First-principles data

fluorinated silica glass (SiOF) at 7 at.% F (simulated as Si36F8O68), reaction Si-O + HBr → Si-Br + H-O of one molecule with one Si-O bond, at one 1.59 Å bond picked as typical, with the attacked Si bonded to 1 F and 3 O, and the leaving O to 2 Si at an angle of 153° to the bond, before the molecule comes by r2SCAN+rVV10 (remark: the glass is a bond-switching model) => Bader charge on the attacked Si atom 3.28 e, q_Bader(leaving O) -1.64 e
gas-phase ligand exchange Co(acac)2 + SiCl4 → Co(acac)Cl + SiCl3OC(CH3)(CHC(CH3)(O)), acac: acetylacetonate by PBE0-D3(BJ)//ωB97X-D3(BJ) (remark: not checked against measurements) => H(TS) − H(separated reactants) at 298 K, quartet path, step 1 of 2 31.8 kJ/mol
diffusion of the Co self-interstitial along the coincidence interface of Si-terminated CoSi2(111) with N-terminated WC-type TaN(0001), matched at 7:12 surface cells, rotated by 10.9°, TaN strained by -2.2% and -2.2% by RPBE (remark: the same calculation in r2SCAN missed its lab check; an idealized interface; not relaxed in its magnetic state; a lower structure may exist; the clean interface may be only metastable) => point-defect segregation energy from bulk CoSi2 (negative if exothermic) -0.11 eV
the reaction SiH2Cl2* → SiHCl2* + H* on Co/Si-terminated CoSi(100) precovered with 0.6 iPr-dad per nm², 1.56 nm² cell, iPr-dad: 1,4-diisopropyl-1,4-diazabutadiene by harmonic transition-state theory on optB88-vdW//rev-vdW-DF2 (remark: the same calculation in rev-vdW-DF2 missed its lab check on clean surfaces' barriers; an adsorbed state may be short-lived) => log10(k1/s⁻¹), forward step, T = 200 °C 10.2, log10(k1/s⁻¹), forward step, T = 300 °C 10.8, log10(k1/s⁻¹), forward step, T = 400 °C 11.2
AlN(0001) surface with three F atoms per four surface Al atoms, surface Al atom (bonded to 3 N; 2.0 Å below the adsorbate-free surface's top heavy atom) beside intact adsorbed HNMe2, coverage 1.00 per nm² by r2SCAN on r2SCAN+rVV10 geometries (remark: the slab has an unscreened polarization field; a bond of the surface opens) => ground-state Bader charge of Al 2.37 e, final-state Bader charge of Al, including the core-hole charge 2.56 e
adsorbate-free Mo(110), O atom (bonded to 3 Mo of the surface; one of 2 alike) of reacted SO2 (split into 2 × O (on Mo) and S (on Mo)), coverage 0.89 per nm² by PBEsol ΔSCF on r2SCAN+rVV10 geometries (remark: other products may be lower) => O 1s BE (vs. EF, one-point calibration to experiment) 530.47 eV
As replacing Ga near the interface between a HfO2 overlayer and GaAs(110), 4.9 Å into the GaAs from interface 2, the lower (110) face of GaAs against HfO2, at a site bonded to 4 As by r2SCAN (remark: one site in one model; one charge is only metastable; the same calculation in HSE06 missed its lab check) => 0/-1 CTL relative to the GaAs VBM 1.31 eV, 0/-2 CTL relative to the GaAs VBM 1.02 eV
reaction TiI4(g) + N2H4(g) → TiN(s) + 1/2 N2(g) + 4 HI(g) by rev-vdW-DF2 (remark: this method missed its lab check, putting depositions too far uphill) => electronic reaction energy ΔEr 0.46 eV, free energy change of the reaction at 200 °C, 1 bar of each gas -1.59 eV, free energy change of the reaction at 300 °C, 1 bar of each gas -1.90 eV, free energy change of the reaction at 400 °C, 1 bar of each gas -2.20 eV